formula, space group, functional, result
LiB6C, "Amm2, No. 38", r2SCAN shifted to the HSE06 gap, calculated onset above band gap 1.02 eV; onset of direct absorption at 10 per μm 4.05 eV; direct absorption at 589 nm 0.00 per μm; efficiency of an ideal solar cell 0.5 μm thick by direct absorption 2.8 %
Sr3NiAu, C2/m, r2SCAN, resistivity times mean free path along worst axis 43.6 ×10⁻¹⁶ Ω m²; spin polarisation of current 8 %